DFT results

Cd$_3$Zn$_4$S$_3$Te$_4$ (#160), Bi substituting for Te (Bi$_{\mathrm{Te}}$) (next to 1 Cd and 3 Zn), site fraction 1/12
functional: DFT (PBEsol)
remark: doubtful: it relaxed to a cell whose proportions differ from the given one's by over 8%
total spin magnetic moment of the cell: 0.241 Bohr magnetons
largest local spin magnetic moment μ$_{spin}$: 0.043 Bohr magnetons

VNi3 (Pmmn), (100) surface, 8.1 Å film
functional: r2SCAN meta-GGA
DOS near E$_F$ (about ±0.2 eV): 0.842 states/eV per atom

Y$_8$P$_3$S$_4$ (#12), neutral P vacancy defect (Vac$_{\mathrm{P}}$) (site 1 of 2), periodic cell with 30 atoms
functional: r2SCAN meta-GGA
average outward movement of the atoms coordinating the defect site: 0.039 angstrom
maximum host-atom displacement Δr$_{max}$: 0.055 angstrom

HfPtS$_4$ (#12)
functional: MS-B86bl
calculated band gap: 1.15 eV